Simulation summary

HfTiGe2Si2 [C2], (100) surface, 6.5 Å film by PBE -> D(E) averaged from about 0.2 eV below to about 0.2 eV above E<sub>F</sub> 0.585 states/eV per atom
Ge<sub>2</sub>Si<sub>3</sub> [C2/m] by PBEsol -> mean atomic volume 21 Å³/atom